According to DFT (r2SCAN), Hf2IrRe (space group Fm-3m) has a heat of formation of -0.81 eV/atom.
According to r2SCAN+U, BaLa2NiO5 (space group P-42_1m) has a maximum atomic magnetic moment μ_max of 1.61 μ_B, a μ_0M_s of 0.00 T and an energy gain of the FM state over the most stable alternative spin configuration of -122 meV per magnetic atom.
At the GW (G0W0 from r2SCAN) level, K5Pt2H2S4O12ICl4 (space group Cm) (start: r²SCAN) shows a computed bandgap energy of 2.83 eV.
At the DFT (r2SCAN) level, a (110)-oriented B2 FeTi surface (non-spin-polarized) shows a work function of 4.52 eV.
At the DFT (r2SCAN) level, the (100) surface of Li2BaSiS4 (space group I-42m) shows an E_surf of 0.50 J/m2.
At the hybrid DFT (HSE06) level, Ac7NdO8Te4 (space group P2_1/m) (remark: 4f levels left out) shows a computed energy gap including spin-orbit interaction of 2.59 eV.
At the DFT (r2SCAN) level, the (11-24) surface of LaAlTeO6 (space group P-31c) shows an E_surf of 1.31 J/m2.
At the DFT (r2SCAN) level, the (100) surface of SrCu2Si (space group Cmcm) shows a work function of 3.41 eV.
At the DFT (r2SCAN) level, O6Pa2Pb (space group P-31m) shows a total magnetic moment per atom of 0.00 μB/atom.
At the DFT (r2SCAN) level, a neutral vacancy on the O sublattice in O41Ru12Tl12 (space group I-4m2) (O-rich conditions) shows a formation energy of 0.56 eV.
According to DFT (r2SCAN), O3SiSn (space group P2/c) has a compression modulus of 44 GPa.
According to a hydrogen-like model (on r2SCAN's band mass), a Hf substitutional on Y in MoN3Y (space group C2/c) (remark: a hydrogen-like estimate) has a deepest defect level from the nearest band edge (HSE06) of 0.05 eV and a hafnium donor binding energy below the conduction band edge with the HSE06 hybrid functional of 0.05 eV.
According to DFT (r2SCAN), a (10-1)-oriented Mg4N4OSr3 surface (space group C2/m) has an E_surf of 0.68 J/m2.
According to DFT (r2SCAN), Ag3S8Ta4 (space group P6_3mc) has a shear modulus of 37 GPa and a Young's modulus of elasticity of 98 GPa.
According to DFT (r2SCAN), CuGeNd (space group P6_3/mmc) has a Young's modulus of elasticity of 132 GPa.
According to r2SCAN+rVV10, V6MoSe11S3 (space group R3) has a volume of 19.9 Å³/atom.